tetragonal Zn$_{3}$MnTe$_{4}$ (P$\bar{4}$2m)
functional: HISS
magnetic moment: 0.00 μB/atom

blue gold (In$_{2}$Au), uniaxial strain ε = -0.75% along [110]
functional: CHGNet 0.3.0 (machine-learned potential)
lowest optical phonon at the zone centre (negative if imaginary): 62.77 cm⁻¹

rhombohedral AlNi$_{2}$Ca (R$\bar{3}$m)
functional: r²SCAN
resistivity from phonons at 300 K (in the basal plane): 8.667 μΩ cm
resistivity from phonons at 300 K (along c): 50.00 μΩ cm
electron-phonon coupling constant λ: 0.308
electrons' mean free path at 300 K: 8.988 nm

ZrAu (P4/nmm)
functional: MS-B86bl
density of states within about 0.2 eV of the Fermi level: 0.534 states/eV per atom
mean Fermi velocity: 4.949 10⁵ m/s

AcHgO6I (P312), +1.5% biaxial strain in the (0001) plane
functional: SCAN+rVV10
calculated smallest direct gap: 1.858 eV

tetragonal strontium thioaluminate (I422), fixed BaAl$_{2}$S$_{4}$ cell
functional: GGA-PBEsol
remark: without LO-TO splitting
highest zone-center phonon: 498 cm-1

trigonal silver aluminium selenide (P3m1), fixed AgAlS$_{2}$ cell
functional: r²SCAN+D3(BJ)
lowest optical phonon at the zone centre (negative if imaginary): 62.27 cm⁻¹
mean electronic relative permittivity: 8.408
long-wavelength refractive index (mean over directions): 2.900
birefringence (extraordinary less ordinary index): 0.137
measured: unstrained AgAlSe2 (chalcopyrite, I-42d): refractive index 2.47

tetragonal BiAg$_{3}$S$_{4}$ (I$\bar{4}$2m)
functional: GGA-PBEsol
volume: 24.0 Å³/atom